## As1 Mg2 P3 Si2 [C2]
DFT (LDA) results
remark: doubtful: it includes the strain energy of another functional's geometry
energy of mixing from MgSiP2 and MgSiAs2 in the I-42d structure: 2.116 meV/atom